V4Cr3Fe (C2) by DFT-PBEsol => longitudinal speed of sound in a polycrystal 7.197 km/s, transverse speed of sound in a polycrystal 3.705 km/s, elastic Debye temperature 543.3 K